| compound | symmetry | system | theory | V/N [Å³/atom] |
|---|---|---|---|---|
| Co3TlN | Pm-3m | spins ferromagnetic | DFT-PBE | 11.7 |
| monoclinic Al₃Ga₃In₂N₈ | Cm | - | SevenNet-0 (machine-learned potential) | 12.3 |
| LaLi2GaO4 | C2/m | at 10 GPa | PET-OMat-S (machine-learned potential) | 11.7 |
| tetragonal AlGa₆InN₈ | P4̄2m | +1% (001) biaxial strain | PET-OMAD-S (machine-learned potential) | 11.8 |